Computed values

LAK on r2SCAN geometries predicts that an H atom (of a hydroxyl; nearest O at 0.983 and 1.71 Å; its O has Ga at 1.92 Å (which has 5 O), Zn at 1.98 Å (5 O)) at interstitial H (charge -1; as a hydroxyl; nearest metals Ga at 2.4 Å, Ga at 2.4 Å, Zn at 2.6 Å, Zn at 3.1 Å and Zn at 3.1 Å) in non-crystalline InGaZnO$_{4}$ (remark: such values missed their lab check, which had only other elements; a learned potential made the glass; metals trap two of the electrons, and in HSE06 such forms are almost never as stable as charge +1; includes a lasting rearrangement of the glass) has a ²H C_Q of 0.227 MHz and a quadrupolar asymmetry of 0.08.